single oxygen vacancy with an added NH unit near the amorphous La$_{2}$O$_{3}$/amorphous SiO$_{2}$ heterointerface, distance from interface 1 into the amorphous La$_{2}$O$_{3}$: 1.8 Å; DFT (r2SCAN) (remark: one site in one model; a metastable level in HSE06; the passivant doesn't stay bonded at the defect; includes a wider rearrangement of the stack; an unsure charge correction; the same calculation in HSE06 missed its lab check); transition level above valence band of amorphous La2O3 (+6/+5): 1.34 eV; transition level above valence band of amorphous La2O3 (+4/+3): 1.56 eV; transition level above valence band of amorphous La2O3 (+3/+2): 1.52 eV; transition level above valence band of amorphous La2O3 (+2/+1): 2.42 eV